Calculated properties

the aqueous equilibrium [MoO2(C2O4)(H2O)2] ⇌ [MoO2(C2O4)(OH)(H2O)]⁻ + H⁺ (ligand, in any protonation state: oxalate) was studied in PBE0-D3(BJ)/SMD//B3LYP-D4 with no outer waters and a literature proton hydration energy (remark: the same calculation in ωB97M-V/SMD missed its lab check; the method's mean absolute error on like measurements is 4.1 log units), where its negative base-10 logarithm of the acid dissociation constant at 25 °C equals -6.3.